crystal; space group; case; method; remark; result
Ca1 Cu4 In2 Sn1; R-3m, #166; on the lattice of CaPd4In2Sn; DFT-PBEsol; -; density of states within about 0.2 eV of the Fermi energy 0.426 states/eV per atom
Au1 Br4 Cs1 Rb1; Pmmm, #47; -; MACE-MPA-0 (machine-learned potential); -; formation energy -1.26 eV atom⁻¹
H2 I4 La1 Y1; C2/m, #12; on the lattice of LaScH2I4; HSE06+D3(BJ); -; calculated band-gap energy 3.53 eV
C5 Si3 V1 W1; P3m1, #156; -; PET-OMat-S (machine-learned potential); -; frequency of the lowest Γ-point optical mode (negative values denote imaginary frequencies) 71.82 1/cm
Ir1 Pd3 Y2; R-3m, #166; at 12 GPa; r²SCAN+SOC; -; density of states within about 0.2 eV of the Fermi energy 0.712 states/eV per atom
Cr4 Ga1 Tl1; P4/nmm, #129; -; DFT-PBEsol; doubtful; V/N 13.4 Å³ per atom
Ga2 O4 Ta1; Imma, #74; -; DFT-r2SCAN; -; V/N 14.0 Å³ per atom
Cu3 K1 Li1 Na1 P2; R3m, #160; -; vdW-DF-cx; -; calculated direct gap Eg,dir 0.362 eV
Ir3 Mn1; I4/mmm, #139; spins up-up-down; DFT-PBEsol; -; "density of states within about 0.4 eV of the Fermi energy 0.927 states/eV per atom; spin polarization near the Fermi level 4.75 %; largest atomic spin magnetic moment 2.542 Bohr magnetons; E − E(FM start) -34.82 meV per Mn atom"
C2 Ta1 Ti3 Zn2; P3m1, #156; -; DFT-r2SCAN; -; "elastic stiffness coefficient c33 234.1 GPa; elastic stiffness coefficient c44 63.77 GPa; Poisson's ratio νH in the Hill approximation 0.251; longitudinal sound velocity vl (polycrystalline) 6.004 km/s; vt (polycrystal) 3.460 km/s; θD from elastic constants 476.5 K"
Ge1 W1 Zr1; P4/nmm, #129; -; MACE-MPA-0 (machine-learned potential); -; frequency of the lowest Γ-point optical mode (negative values denote imaginary frequencies) 99.59 1/cm
Ba2 Bi2 F2 Ir1 Rh1; P-4m2, #115; -; vdW-DF-cx; -; calculated band-gap energy 0.00 eV